Task: estimate the r²SCAN result for the point defect Hf_Sc (site 1 of 3) in Pt2Sc3Mg [Pmc2_1] (sublattice concentration 1/12).
Answer: a 4.449 Å, length of lattice vector b 8.152 Å, unit-cell parameter c 6.601 Å, ⟨d⟩ from the doped site to its 3 NNs 2.797 Å and atomic volume change ΔΩ/Ω0 -0.347 %

Q: What does HSE give for PbRhHfLi [F-43m]?
A: The a is 6.460 Å, the ρ_calc is 12.21 g/cm3, the avg. NN distance rNN is 2.797 Å and the average distance d_avg from Hf to the 8 nearest atoms is 2.797 Å.